First-principles data

- adsorbate-free Cu (111) facet, F atom (in FN; bonded to N) of reacted NF3 (split into FN (on Cu) and 2 × F (on Cu)), θ = 1.14 nm⁻²: RPBE ΔSCF on r²SCAN+rVV10 geometries (remark: its lab check passed, but had no case like this; other products may be lower) F 1s core-level binding energy relative to EF (calibrated against one experimental peak) 684.26 eV
- alpha-Ga2O3 (space group R-3c), Hf on Ga's site, charge +1, no free-carrier scattering, 1e20 defects/cm³, averaged over directions: HSE06 (partly with r²SCAN force constants) + T-matrix and Boltzmann transport (remark: the same calculation in r2SCAN missed its lab check on dopants that give free carriers; the defect's scattering is probably a little low) relative decrease in lattice thermal conductivity κL at 300 K 14 %, added lattice thermal resistivity Δ(1/κL) at 300 K 11 m K/kW
- vacant O site near the boundary between non-crystalline Al₂O₃ and non-crystalline In₃GaZn₂O₈, layer: amorphous Al₂O₃, distance from interface 2: 3.2 Å, bonded atoms: 3 Al, Fermi level: VBM of a-In₃GaZn₂O₈, reference: O₂ molecules: r²SCAN (remark: one site in one model; a nearby site is lower; a lower state of another sort isn't counted; not converged with the cell's size; a lower structure may be missing; not checked against measurements) formation energy of the defect with charge q = +2 1.48 eV
- a-SiO₂ with a surface OH coverage of 4.1 per nm², reaction O-[C3H9Si]* + Ir(acac)3 → O-Ir(acac)2* + [C3H9Si]acac (Ir(acac)3 = tris(acetylacetonato)iridium) at a full inhibitor layer of (dimethylamino)trimethylsilane (bound by SiMe3(NMe2) + H* → SiC3H9* + C2H7N; 2.8 per nm²), 1.45 nm² slab cell, gas phase at 10 Pa: transition-state theory on HSE06-D3(BJ)//r²SCAN+rVV10 (remark: not checked against measurements; crowded by its periodic images; from a constrained structure, not a true saddle; one patch of a glass that a learned potential made; the slab has a lower form; with estimated vibrations) base-10 logarithm of the unimolecular rate constant from the adsorbed state in s⁻¹ at 250 °C -41.8
- gaseous AlF(OH), name: fluoro(hydroxo)aluminium: ωB97M-V//ωB97X-D3(BJ) contribution of aluminum 3s atomic orbitals to the molecular orbital that loses an electron on vertical ionization 57 %, contribution of aluminum 3p atomic orbitals to the molecular orbital that loses an electron on vertical ionization 17 %, contribution of oxygen 2p atomic orbitals to the molecular orbital that loses an electron on vertical ionization 11 %, contribution of fluorine 2p atomic orbitals to the molecular orbital that loses an electron on vertical ionization 6 %, fraction of the vertically ionized orbital outside the occupied free-atom shells 7 %, root-mean-square (RMS) radius of the orbital from which the electron is removed in vertical ionization 1.6 Å
- substitutional germanium on an tantalum site in a-Ta₂N, site-averaged: RPBE on r²SCAN geometries (remark: not checked against measurements; a learned potential made the glass; only 1 site gave a value; sites were chosen for an easy hop of the host's atom) activation barrier for a jump into an adjacent vacant Ta site 0.08 eV
- titanium–zinc neutral-atom pair in isolation, lowest electronic state found, relative to the separated-atom limit: scalar-relativistic PBE0 (remark: not checked against measurements) pair potential V(r) at r = 0.2 Å 11974.4 eV, pair potential V(r) at r = 0.25 Å 7271.5 eV, pair potential V(r) at r = 0.3 Å 4689.7 eV, pair potential V(r) at r = 0.35 Å 3197.2 eV, pair potential V(r) at r = 0.4 Å 2280.3 eV, pair potential V(r) at r = 0.45 Å 1631.1 eV
- amorphous MoO3 with 4.1 OH per nm² (a model of molybdenum's native oxide), reaction O-H* + HfCp2Cl2 → O-Hf(C5H5)2Cl* + HCl (HfCp2Cl2 = dichlorobis(cyclopentadienyl)hafnium), 1.46 nm² cell: HSE06-D3(BJ)//r²SCAN+rVV10 (remark: r2SCAN+rVV10 missed its lab check on barriers; from a constrained structure, not a true saddle; one patch of a glass that a learned potential made) activation energy Ea referenced to the adsorbed state -0.02 eV, apparent activation energy relative to the separated reactants -0.76 eV
- Ta₂AlC (space group P6₃/mmc), Co diffusing by the vacancy mechanism, occupying the Al lattice site, associated with a missing Al atom: optB86b-vdW on r²SCAN geometries (remark: not checked against measurements) solute–vacancy binding energy (positive = attractive) -0.09 eV
- monoclinic zirconium dioxide (space group P2₁/c), As at the O position, charge 0, spin 1/2, on the O site with 3 Zr at a mean 2.09 Å, about C1 symmetry, nucleus: O with 4 Zr at 2.18 to 2.27 Å, 2.81 Å from the atom with the most spin: HSE (remark: this charge is never the stable one) ¹⁷O A_iso -40.7 MHz, anisotropic part b of the ¹⁷O hyperfine interaction (A∥ = a_iso + 2b) -9.92 MHz, oxygen-17 quadrupole coupling constant (QCC) -0.56 MHz, quadrupole asymmetry parameter 0.59, net spin within the atom's Voronoi cell 0.076 electrons, s-orbital spin population in the atom's PAW sphere 0.005 electrons
- Yb-substituted m-phase ZrO₂ (P21/c) with an Yb cation fraction of 6.25% and a compensating O-vacancy fraction of 1.56%, 0 GPa, Zr₃₀Yb₂O₆₃ quasirandom supercell, single configuration: r²SCAN+rVV10 (remark: not checked against measurements) average high-frequency dielectric constant ε∞ 4.81
- InGaZnO4 (space group P2/m), S on O's site, Ga and Zn ordered in rows, charge +1, spin 1/2, on the O site with 2 Ga and 2 Zn at a mean 2.03 Å, about Cs symmetry, nucleus: In with 6 O at 2.14 to 2.24 Å, 4.64 Å from the atom with the most spin, mean of 2 alike: DD-PBE0 on HSE06 geometries (remark: this charge is never the stable one) indium-115 quadrupole coupling constant eQV_zz/h 201 MHz, net spin within the atom's Voronoi cell 0.000 electrons
- pristine α-Al₂O₃(0001), band of the Al-O stretch of O bonded to two Al and Hf (mixed with the skeletal bend at Al bonded to six O; one mode per cell) at the reacting site after the step HfCl4 → HfCl3* + Cl*, A_cell = 1.4 nm²: rev-vdW-DF2 (remark: such values missed their lab check in r2SCAN+rVV10; the product may have lower forms; less sure, as it couples to atoms that were held) ω_harm 720 cm⁻¹
- single Ru adatom at an A step (with a square microfacet), with Ti in every third site of its edge, of Ru(0001): transition-state theory on PBEsol (remark: the same calculation in r2SCAN+rVV10 missed its lab check on barriers; the adatom is metastable, as it's lower once it enters or rearranges the surface; the added element's arrangement is assumed) Γ_hop per path on the terrace at 25 °C 0.53 s⁻¹, Γ_hop per path on the terrace at 100 °C 200 s⁻¹, Γ_hop per path on the terrace at 250 °C 170000 s⁻¹, Γ_hop per path on the terrace at 400 °C 7.1e+06 s⁻¹
- O-covered TiN(111) (1 ML O in the sites the next N layer would occupy), 1/3 of the O carrying H, MoO2Cl2 adsorbed on a full inhibitor layer of trimethoxy(propyl)silane (bound by Si(nPr)(OMe)3 + H* → SiC5H13O2* + CH4O; 1.8 per nm²), 1.62 nm² slab cell, gas phase at 10 Pa: transition-state theory on rev-vdW-DF2//r²SCAN+rVV10 (remark: not checked against measurements; the adsorbed precursor is ionized, so this holds only at about one per cell; with estimated vibrations) log10(θ) at adsorption-desorption equilibrium for the intact molecule, 400 °C, reactions ignored -8.4
- amorphous Si3N4 with 4.3 F and 4.3 NH per nm², surface N atom (bonded to 3 Si; 2.1 Å below the surface's top heavy atom; one of 11 alike): r²SCAN on r²SCAN+rVV10 geometries (remark: one small patch, and a learned potential made the glass; the surface is metastable, as it has a lower form) initial-state Bader charge of N (no core hole) -2.30 e, final-state partial charge on N from Bader analysis, including the charge of the core hole -1.71 e, range of initial-state N 1s core-level shifts among like atoms (max − min) 1.02 eV
- bare RuAl(110) surface, Cl atom (bonded to Al and 2 Ru of the surface) of reacted SiCl2 (split into ClSi (on Al and Ru) and Cl (on Al and Ru)), θ = 1.00 nm⁻²: r²SCAN+rVV10 (remark: other products may be lower) bond length between adsorbate Cl and surface Al 2.43 Å, shortest Cl–Ru bond length to the surface 2.47 Å, longest Cl–Ru bond length to the surface 2.48 Å, height above the topmost non-hydrogen atom of the adsorbate-free surface 1.9 Å
- V_O with 2 added F near the a-SiO₂/a-InGaZnO₄ interface, in the amorphous InGaZnO₄, 6.4 Å away from interface 1: HSE (remark: one site in one model; shallow levels aren't counted) lowest-formation-energy charge state across the whole amorphous InGaZnO₄ band gap 0.00 e
- dissociation of adsorbed SiF₃I into adsorbed SiF₃ and I on Si/Ti-terminated C54 TiSi₂(131) (a < b < c setting): optB88-vdW//rev-vdW-DF2 (remark: the same calculation in rev-vdW-DF2 missed its lab check) ETS − EIS, with the adsorbed reactant as initial state 0.12 eV, Ea,app (from the gas-phase reactant) -0.84 eV
- diamond cubic Si (space group Fd-3m), Al on Si's site next to Pt on Si's site, charge 0, spin 1/2, about C1 symmetry, nucleus: Pt with 3 Si at 2.34 to 2.35 Å and 1 Al at 2.44 Å, part of the defect, 2.35 Å from the atom with the most spin: DD-PBE0 on HSE06 geometries (remark: transition-metal guests' couplings missed their lab check; much of the isotropic part may be the PAW potential's error; the orbital term is left out, and may be large) A_iso(¹⁹⁵Pt) -220 MHz
- bare Pt(111), one impact of a neutral 6.8 eV Xe atom, incident at 45° from the normal, on a line that passes 0.89 Å from Pt at the top and 1.11 Å from Pt at the top, slab at 0 K, depths below the host's highest atom, negative above it: r²SCAN molecular dynamics (remark: one trajectory, not a mean) projectile–nearest-atom separation at 1.3 fs 4.43 Å, projectile–nearest-atom separation at 24 fs 3.91 Å, projectile–nearest-atom separation at 44.4 fs 3.50 Å, projectile–nearest-atom separation at 64.8 fs 3.18 Å, projectile–nearest-atom separation at 85.6 fs 2.76 Å, projectile–nearest-atom separation at 107.9 fs 2.22 Å
- gas-phase dissociation Ni(CO)2(PMe3)⁻ → Ni(CO)2⁻ + PMe3: ωB97M-V//ωB97X-D3(BJ) (remark: not checked against measurements; the double hybrid and the other functionals disagree) D(0 K) 1.27 eV
- gas-phase oxidative addition Ir(C2H4)(acac) + SiH4 → IrH(C2H4)(SiH3)(acac), acac: acetylacetonate: ωB97M-V//ωB97X-D3(BJ) (remark: this method missed its lab check on transition metals' reaction enthalpies) molar reaction enthalpy ΔrH at T = 298 K -229.8 kJ/mol, Gibbs free energy change for the reaction at 100 °C and 1 bar -173.1 kJ/mol, Gibbs free energy change for the reaction at 200 °C and 1 bar -157.8 kJ/mol, Gibbs free energy change for the reaction at 300 °C and 1 bar -142.7 kJ/mol, Gibbs free energy change for the reaction at 400 °C and 1 bar -127.8 kJ/mol
- Sc-doped rutile TiO₂ with 2 Sc replacing Ti and 1 O vacancy per 8 formula units, most stable of the arrangements considered, (110) epilayer, -2% equibiaxial strain, symmetry Imm2: r²SCAN+rVV10 (remark: not checked against measurements; for one orientation of the dopants) effective co-ordination number of scandium 5.8, max. Sc displacement from ideal site 0.14 Å, max. O displacement from ideal site 0.16 Å